Simulation summary

r2SCAN+D3(BJ)-ATM run on Mg5S3SeTe in R3m finished: volume = 25.1 Å³ per atom